When the reaction Al-O + H2 → Al-H + H-O of one molecule with one Al-O bond in amorphous Al2SiO5 (at one 1.87 Å bond picked as typical, with the attacked Al bonded to 5 O, and the leaving O to 4 Al at angles of 84°, 123° and 138° to the bond, with the molecule beside it, before it reacts) is calculated with r²SCAN+rVV10 (remark: a learned potential made the glass), the Bader charge on Al at the site of attack is 2.51 e, the AIM charge on the departing oxygen atom is -1.68 e, the Bader charge of the molecule-derived attacking H is 0.01 e and the AIM charge on the hydrogen atom being transferred is -0.04 e.